Simulation summary

Task: estimate the PBE result for a (100)-oriented Pb₄SnS₄Se surface in I4mm, tetragonal (6.4 Å slab).
Answer: valence band maximum below the vacuum level 4.44 eV

Q: What does PBEsol give for the (100) surface of Ga4AlAs5 in I-4 (9.1 Å film)?
A: The valence band maximum below the vacuum level is 4.44 eV.